Simulation summary

Within PBEsol, Bi-doped monoclinic HfO2 (P21/c) with Bi on 6.25% of cation sites and charge-compensating vacancies on 1.56% of O sites (stress-free, Hf30Bi2O63 SQS supercell, one configuration) (remark: not checked against measurements) is found to have an orientationally averaged ε∞ of 5.08. Within r2SCAN+rVV10, polar orthorhombic (Pca21) Hf0.5Zr0.5O2 with La on 12.5% of the cation sites and Ta on 12.5% of the cation sites (stress-free, Hf12Zr12La4Ta4O64 SQS supercell, one configuration) (remark: not checked against measurements; the polar phase is strongly distorted) is found to have an orientationally averaged ε∞ of 4.86. HfO2 with the monoclinic P21/c structure and dual cation substitution by Sc (6.25%) and Nb (6.25%) (stress-free, Hf28Sc2Nb2O64 SQS supercell, one configuration) was studied in r2SCAN (remark: not checked against measurements), where its orientationally averaged ε∞ equals 4.67. Within PBEsol, charge-compensated Dy-doped tetragonal Hf0.5Zr0.5O2 (P42/nmc) with Dy on 6.25% of cation sites and vacancies on 1.56% of O sites (stress-free, Hf15Zr15Dy2O63 SQS supercell, one configuration) (remark: not checked against measurements) is found to have an orientationally averaged ε∞ of 5.33. polar orthorhombic (Pca21) ZrO2 with Gd on 6.25% of the cation sites and Ta on 6.25% of the cation sites (stress-free, Zr28Gd2Ta2O64 SQS supercell, one configuration) was studied in r2SCAN (remark: not checked against measurements), where its orientationally averaged ε∞ equals 5.03. Yb-doped monoclinic HfO2 (P21/c) with Yb on 6.25% of cation sites and charge-compensating vacancies on 1.56% of O sites (stress-free, Hf30Yb2O63 SQS supercell, one configuration) was studied in HSE06 (remark: not checked against measurements), where its orientationally averaged ε∞ equals 4.21. Within r2SCAN+rVV10, Ce-doped tetragonal ZrO2 (P42/nmc) with 12.5% of the cation sites substituted (in-plane lattice fixed to the polar phase's (111) plane at -2% biaxial strain, most stable orientation of this phase, one Zr28Ce4O64 special quasirandom structure) (remark: not checked against measurements) is found to have an orientationally averaged ε∞ of 5.34. Within r2SCAN+rVV10, HfO2:Te (12.5 cat%) in the monoclinic P21/c phase (stress-free, Hf28Te4O64 SQS supercell, one configuration) (remark: not checked against measurements) is found to have an orientationally averaged ε∞ of 4.83. Within HSE06, HfO2 (Pca2₁) doped with Ce at 6.25% of the cation sublattice (stress-free, Hf30Ce2O64 SQS supercell, one configuration) (remark: not checked against measurements) is found to have an orientationally averaged ε∞ of 4.49. polar o-HfO2 with 18.8% of the cations replaced by Fe and 4.69% of the O sites left vacant as compensation (stress-free, Hf26Fe6O61 SQS supercell, one configuration) was studied in PBEsol (remark: not checked against measurements; the gap is narrow, which makes responses unsure), where its orientationally averaged ε∞ equals 5.66. Within PBEsol, charge-compensated Sc-doped tetragonal ZrO2 (P42/nmc) with Sc on 6.25% of cation sites and vacancies on 1.56% of O sites (in-plane lattice fixed to the polar phase's (111) plane at +1% biaxial strain, most stable orientation of this phase, one Zr30Sc2O63 special quasirandom structure) (remark: not checked against measurements) is found to have an orientationally averaged ε∞ of 5.50. Within r2SCAN+rVV10, Ce-doped tetragonal HfO2 (P42/nmc) with 6.25% of the cation sites substituted (in-plane lattice fixed to the polar phase's (111) plane at -3% biaxial strain, most stable orientation of this phase, one Hf30Ce2O64 special quasirandom structure) (remark: not checked against measurements; the tetragonal cell is distorted, and is tetragonal only on average) is found to have an orientationally averaged ε∞ of 4.75.